Calculated properties

oxygen vacancy defect in an amorphous SiO2 capacitor with top and bottom TaN(001) electrodes and 4.0 more oxygen atoms per nm², 9.9 Å from the electrode's outer plane at interface 2, in the amorphous SiO2, at a site bonded to 2 Si, 8.0×10¹³ per cm²
functional: r2SCAN
remark: one site in one model; in the electrode's N vacancy, the O ends in a void beside the site; not checked against measurements
O scavenging energy, site to electrode interstitial (negative if favorable): 4.30 eV
ΔE_scav for O from this site into a N vacancy already present in the electrode (< 0 favourable): 4.20 eV